Calculated properties

| formula | space group | system | functional | remark | result |
|---|---|---|---|---|---|
| boron arsenide | - | Ge_i diffusion, zinc-blende, neutral | RPA+ on HSE06's orbitals | HSE06's own value at that k-point differs by 0.38 eV from that with the cell's usual sampling, so the defect's levels disperse or its state differs; this method missed its lab check | barrier to long-range migration in 3D 1.95 eV |
| (110) columbite-type zinc metavanadate surface | - | top layer O, then O and V, from the bulk band edges | r²SCAN | - | CBM depth below vacuum 6.35 eV |
| Ba2CaTeO6 | Fm-3m | Te vacancy | HSE06 | further charges may be stable | (+2/+3) defect level above the top of the valence band 0.94 eV; (+2/+3) defect level below the bottom of the conduction band 4.29 eV; (0/+2) defect level above the top of the valence band 2.08 eV; (0/+2) defect level below the bottom of the conduction band 3.15 eV; (−2/0) defect level above the top of the valence band 2.52 eV; (−2/0) defect level below the bottom of the conduction band 2.70 eV |
| beta-NaFeO2-type cadmium germanium nitride | - | Sb atom occupying a Ge lattice site, assuming phase equilibrium with the bulk decomposition products | r²SCAN with HSE06 band edges | - | defect formation energy at the valence band maximum (q = +1) -0.11 eV; defect formation energy at the valence band maximum (q = 0) 2.14 eV |
| La3SnO2 | I4/mmm | (001) surface, ending in half a plane of La over O | r²SCAN | - | specific surface energy 0.87 J/m2 |
| hafnia | No. 29 | Lu atom occupying a Hf lattice site | HSE06 | the host may rearrange around Lu_Hf(+1); shallow levels aren't counted | maximum stable defect charge q 1 e |
| (001) CuMnTe4 surface | No. 10 | top layer a half layer of Te, then Cu and, on the other side, top layer a half layer of Te, then Te and Mn | r²SCAN+rVV10 | - | mean surface energy γ 0.56 J/m2; mean direction-averaged surface stress (tensile positive) 0.2 N/m |
| cubic gallium arsenide | - | Zr atom occupying a Ga lattice site | DD-RSH-CAM | - | ZPL (h⁺ capture at q = 0) 1.17 eV; relaxation energy E_rel (hole capture, initial charge 0) 0.12 eV; peak photon energy emitted if hole capture by the 0 charge state is radiative 1.06 eV; luminescence band width at room temperature for capture of a hole by the defect with charge 0 0.18 eV |
| baddeleyite-type titanium dioxide | - | Si atom occupying a Ti lattice site | r²SCAN with HSE06 band edges | - | ZPL energy for electron capture by the +1 charge state 3.07 eV; relaxation energy for electron capture in charge state +1 0.68 eV; avg. phonon energy (e⁻ capture at q = +1) 68 meV; S (Huang–Rhys, lower bound) for e⁻ capture at q = +1 10.0; classical energy barrier to non-radiative electron capture by the defect in charge state +1 2.10 eV; E_em (radiative e⁻ capture, initial charge +1) 2.39 eV |
| pseudobrookite-type magnesium dititanate | - | vacancy on the Ti sublattice | r²SCAN with HSE06 band edges | further charges may be stable | ZPL energy for electron capture by the -1 charge state 2.27 eV; relaxation energy for electron capture in charge state -1 1.44 eV; avg. phonon energy (e⁻ capture at q = -1) 81 meV; S (Huang–Rhys, lower bound) for e⁻ capture at q = -1 17.8; classical energy barrier to non-radiative electron capture by the defect in charge state -1 0.12 eV |
| copper(I) dicyanamide | No. 63 | vacancy on the N sublattice, Wyckoff 4c, x = 0, y = 0.28, z = 0.25 | HSE06 | - | (0/+1) defect level above the top of the valence band 1.78 eV; (0/+1) defect level below the bottom of the conduction band 1.62 eV; (−1/0) defect level above the top of the valence band 2.60 eV; (−1/0) defect level below the bottom of the conduction band 0.80 eV |
| (100) Ti4CrSi3 surface | No. 140 | top layer Ti, then Si | r²SCAN | - | direction-averaged surface stress (tensile positive) 1.9 N/m |
| bixbyite dysprosia | - | W in an interstitial position | DD-RSH-CAM | further charges may be stable; 4f levels left out | (+5/+6) defect level above the top of the valence band 1.82 eV; (+5/+6) defect level below the bottom of the conduction band 5.09 eV; (+4/+5) defect level above the top of the valence band 2.60 eV; (+4/+5) defect level below the bottom of the conduction band 4.31 eV; (+3/+4) defect level above the top of the valence band 2.91 eV; (+3/+4) defect level below the bottom of the conduction band 4.00 eV |
| Sr7Zr(BO3)6 | No. 148 | vacancy on the B sublattice | r²SCAN with HSE06 band edges | - | luminescence band width at room temperature for capture of a hole by the defect with charge -3 0.61 eV |
| inverse perovskite Sr3GeO | No. 62 | vacancy on the Ge sublattice | DD-RSH-CAM | further charges may be stable | (+1/+2) defect level above the top of the valence band 0.64 eV; (+1/+2) defect level below the bottom of the conduction band 0.02 eV; (0/+1) defect level above the top of the valence band 0.66 eV; (0/+1) defect level below the bottom of the conduction band 0.00 eV |
| (310) cadmium indium sulfide surface | No. 227 | top layer a half layer of InS2, then S | r²SCAN | - | energy of filled surface states above the top of the valence band 0.62 eV; direction-averaged surface stress (tensile positive) 0.6 N/m |
| FePd2 | No. 139 | isolated Al solute atom | r²SCAN | it replaces Fe | solution energy at the solubility limit 0.18 eV; volume difference relative to the pure host 1.2 Å³ per solute atom |
| β-GeS2 | P21/c | N on S's site, site 4e at 0.07 0.17 0.6, in the growth that favours it most | r²SCAN+rVV10 with HSE06 band edges | - | defect formation energy at mid-gap 2.53 eV |
| c-silicon | - | Au-Bi pair (Au_Si–Bi_Si) | HSE06 | - | spin magnetic moment in the -1 charge state 1 μB |
| cubic scandium fluoride | - | H in an interstitial position | r²SCAN with HSE06 band edges | - | ZPL (h⁺ capture at q = -1) 5.89 eV; relaxation energy E_rel (hole capture, initial charge -1) 3.39 eV; peak photon energy emitted if hole capture by the -1 charge state is radiative 2.50 eV; luminescence band width at room temperature for capture of a hole by the defect with charge -1 1.12 eV |
| niobium trisulfide | No. 11 | - | r²SCAN+rVV10 | - | bulk layer spacing d 9.01 Å; min. interlayer contact length 3.30 Å |
| (110) C15 NbCr2 surface | No. 227 | top layer a half layer of Cr, then NbCr | r²SCAN | - | WF 4.34 eV |
| wurtzite gallium nitride | - | As-Cd pair (As_N–Cd_Ga) | r²SCAN | As_N–Cd_Ga can rearrange into a lower defect | lowest energy found relative to the nearest-neighbour configuration for defects 3.23 Å apart in charge state -1 -0.62 eV; lowest energy found relative to the nearest-neighbour configuration for defects 3.73 Å apart in charge state -1 -0.34 eV; lowest energy found relative to the nearest-neighbour configuration for defects 3.74 Å apart in charge state -1 -0.30 eV; lowest energy found relative to the nearest-neighbour configuration for defects 4.54 Å apart in charge state -1 -0.14 eV |
| (110) Sc6Ga2O surface | No. 225 | top layer a half layer of Sc, then Sc2Ga2O | r²SCAN | - | WF 2.84 eV |
| ordered TiGe0.125Si0.875 | No. 2 | neutral vacancy on the Ge sublattice, μ_Ge at the Ge-rich limit | r²SCAN | - | ΔE_f 2.47 eV |
| Au(SeO3)Cl | No. 2 | vacancy on the O sublattice, Wyck. 2i, x/a = 0.34, y/b = 0.65, z/c = 0.05 | r²SCAN+rVV10 with HSE06 band edges | further charges may be stable | ZPL energy for electron capture by the +1 charge state 2.11 eV; relaxation energy for electron capture in charge state +1 0.30 eV; avg. phonon energy (e⁻ capture at q = +1) 53 meV; classical energy barrier to non-radiative electron capture by the defect in charge state +1 2.74 eV; E_em (radiative e⁻ capture, initial charge +1) 1.81 eV; 300 K emission peak width (FWHM) for capture of a CBM electron by the +1 charge state 0.34 eV |
| Ca4GeP4 | No. 137 | vacancy on the Ca sublattice, at the defect's most favorable μ limit | r²SCAN with HSE06 band edges | further charges may be stable | defect formation energy at mid-gap 2.48 eV |
| Sr2Cu2ZnO2S2 | No. 139 | neutral vacancy on the Cu sublattice, μ_Cu at the Cu-rich limit | r²SCAN | - | unrelaxed formation energy E_f -0.03 eV |
| NdCuS2 | No. 14 | vacancy on the Nd sublattice, at the defect's most favorable μ limit | r²SCAN with HSE06 band edges | - | defect formation energy at mid-gap 1.29 eV |
| (100) La4Mg7Ge6 surface | No. 12 | top layer La, then Mg | r²SCAN | - | direction-averaged surface stress (tensile positive) 1.1 N/m |
| Ca3NbO6 | P21/c | (10-2) surface, ending in half a plane of Ca over O | r²SCAN | - | direction-averaged surface stress (tensile positive) 1.4 N/m |
| C-type scandia | - | Zn atom occupying a Sc lattice site, Wyck. 8a, frac. coords. 0 0 0 | r²SCAN with HSE06 band edges | - | (−1/0) defect level above the top of the valence band 1.23 eV; (−1/0) defect level below the bottom of the conduction band 4.47 eV |